Calculated properties

r²SCAN gives TiTa2NbO8 (Immm) (+2% axial strain in the [100] direction) a longest distance from Nb to its first shell of neighbours of 2.058 Å and a mean transverse strain of -0.716 %.

GGA-PBEsol predicts that Nb8C3N5 (Amm2) (+0.75% axial strain in the [010] direction) has a longest distance from Nb to its first shell of neighbours of 2.261 Å and a mean transverse strain of -0.124 %.

r²SCAN gives ordered Hf0.5Ti0.5NbSi2 (Pm) (-0.75% (100) biaxial strain) a longest distance from Nb to its first shell of neighbours of 2.809 Å and a strain normal to the (100) plane of 0.454 %.

GGA-PBEsol predicts that ordered Hf0.5Ti0.5NbN2 (P2/m) (-1% axial strain in the [010] direction) has a longest distance from Nb to its first shell of neighbours of 2.234 Å and a mean transverse strain of 0.307 %.

GGA-PBE predicts that TaNbO5 (Pmm2) has a longest distance from Nb to its first shell of neighbours of 2.228 Å.

GGA-PBE gives Ti4NbN5 (C2/m) (+1% axial strain in the [100] direction) a longest distance from Nb to its first shell of neighbours of 2.196 Å and a mean transverse strain of -0.285 %.

GGA-PBE predicts that VNbS4 (Cmmm) (+1% (001) biaxial strain) has a longest distance from Nb to its first shell of neighbours of 2.534 Å and a strain normal to the (001) plane of -0.665 %.

r²SCAN predicts that TaNbMoP3 (Amm2) (-2% uniaxial strain along [100]) has a longest distance from Nb to its first shell of neighbours of 2.522 Å and a mean transverse strain of 0.746 %.

r²SCAN predicts that ordered NbAs0.5P0.5 (Cm) (-4.5% axial strain in the [100] direction) has a longest distance from Nb to its first shell of neighbours of 2.634 Å and a mean transverse strain of 1.190 %.

GGA-PBE gives Hf3Nb3C5 (Cm) (-1% biaxial strain in the (100) plane) a longest distance from Nb to its first shell of neighbours of 2.310 Å and a strain normal to the (100) plane of 0.664 %.

GGA-PBEsol gives NbVO5 (Cm) (-3.6% (001) biaxial strain) a longest distance from Nb to its first shell of neighbours of 2.428 Å and a strain normal to the (001) plane of 5.064 %.

GGA-PBEsol predicts that Ta2NbN3 (Imm2) (+1.2% axial strain in the [001] direction) has a longest distance from Nb to its first shell of neighbours of 2.245 Å and a mean transverse strain of -0.253 %.